First-principles data

wurtzite AlAs (No. 186), O incorporated on the As sublattice
functional: r2SCAN with HSE06 band edges
emission width at 300 K (hole capture at charge 0): 0.39 eV